Compound  Symmetry  Theory  ΔH$_{f}$ [eV per atom]
GaRhF6  C2/m  r2SCAN+rVV10  -2.30
tetragonal SnTa$_{3}$  #123  r2SCAN  -0.03
monoclinic Au$_{5}$Pd$_{5}$Y$_{2}$  #12  r2SCAN  -0.61
monoclinic PbSe$_{4}$Sn$_{2}$Sr  #10  r2SCAN+rVV10  -0.95
tetragonal In$_{4}$MgRh  #140  r2SCAN  -0.30
monoclinic Ba$_{4}$BiBr$_{2}$P  #10  r2SCAN+rVV10  -1.76
monoclinic Br$_{8}$La$_{2}$Ra  #12  r2SCAN+rVV10  -2.33
cubic HfK$_{2}$NpO$_{6}$  #225  r2SCAN+U  -3.03
Ni4Sn3Sb9  Cm  r2SCAN  -0.13
trigonal copper(I) hexafluoroarsenate  #163  r2SCAN  -2.01
orthorhombic F$_{6}$PbPdRb  #74  r2SCAN  -2.23
orthorhombic Na$_{2}$PPd  #63  r2SCAN  -0.50